VTe2I2 (101) (No. 12) by r2SCAN+D4 → surface formation energy 0.15 J/m²
ScSi3 (scandium silicide) (No. 63), (061)-oriented surface by r2SCAN → surface formation energy 1.19 J/m²
FeNbTe3 (iron niobium telluride) (No. 11), (100)-oriented surface by r2SCAN → surface formation energy 0.05 J/m²
Cr5B3 (chromium boride) (No. 140), (102)-oriented surface, non-spin-polarized by r2SCAN → surface formation energy 3.50 J/m²
TaS5 (tantalum sulfide) (No. 11), (011)-oriented surface by r2SCAN+rVV10 (remark: perhaps lowered by a distortion) → surface formation energy 0.21 J/m²
intermetallic MnPd5 (11-21) (No. 189) by r2SCAN → surface formation energy 1.61 J/m²
Rb2HgSnTe4 (rubidium mercury tin telluride) (No. 121), (211)-oriented surface by r2SCAN+rVV10 → surface formation energy 0.35 J/m²
Ho2CdGe2 (holmium cadmium germanide) (No. 127), (301)-oriented surface by r2SCAN → surface formation energy 1.22 J/m²
V6O11 (vanadium oxide) (No. 2), (011)-oriented surface by r2SCAN+U+rVV10 → surface formation energy 1.31 J/m²
K3Bi2I6Br3 (11-22) (No. 164) by r2SCAN+rVV10 (remark: perhaps lowered by a distortion) → surface formation energy 0.16 J/m²
intermetallic Nb6IrAu (210) (No. 200) by r2SCAN → surface formation energy 2.59 J/m²
Ti3SnC (titanium tin carbide) (No. 63), (011)-oriented surface by r2SCAN → surface formation energy 1.85 J/m²
HfMnAs (hafnium manganese arsenide) (No. 62), (101)-oriented surface by r2SCAN+rVV10 → surface formation energy 2.10 J/m²
CdAl2GeN4 (120) (No. 31) by r2SCAN → surface formation energy 1.84 J/m²
La3In4Ge (lanthanum indium germanide) (No. 140), (213)-oriented surface by r2SCAN+rVV10 → surface formation energy 1.07 J/m²
TiOF (titanium(III) oxyfluoride) (No. 84), (130)-oriented surface by r2SCAN → surface formation energy 0.68 J/m²